DFT results

Sc-doped rocksalt GaN with 16.7% of the cation sites substituted, zero external stress, random alloy modelled by one Ga40Sc8N48 SQS by r²SCAN+rVV10 → Q_Bader(Ga), mean 1.73 e, Q_Bader(Sc), mean 1.93 e, Q_Bader(N), mean -1.76 e
polar orthorhombic ZrO2 (space group Pca2_1) with 6.25% of the cations replaced by Ga and 6.25% by Ta, zero external stress, random alloy modelled by one Zr28Ga2Ta2O64 SQS by r²SCAN+rVV10 → Q_Bader(Ga), mean 2.02 e, Q_Bader(Zr), mean 2.69 e, Q_Bader(Ta), mean 3.04 e, Q_Bader(O), mean -1.33 e